According to r2SCAN on HSE06 geometries, interstitial Ta in monoclinic HfO2 (P21/c) (charge -2, spin 1/2, about C1 symmetry) (remark: this charge is never the stable one) has a total net spin on hafnium atoms of 0.20 electrons, a total net spin on oxygen atoms of 0.31 electrons and a total net spin on tantalum atoms of 0.49 electrons.